HSE06 on r2SCAN geometries run on amorphous phase of InGaZnO4 (3 K/ps quench), Zn atom (with a share of the trapped electrons; neighbours O at 1.97, 2.04 and 2.12 Å; nearest metal Ga at 2.55 Å; 1.8 Å from the defect) at an O vacancy (charge 0; the missing O was bonded to 2 Ga and 2 Zn; nearest metals Ga at 1.5 Å, Zn at 1.8 Å, Zn at 1.9 Å, Ga at 2.4 Å and Zn at 3.5 Å) (remark: such values missed their lab check; a learned potential made the glass) finished: ⁶⁷Zn C_Q = 21.4 MHz, quadrupole asymmetry parameter η = 0.65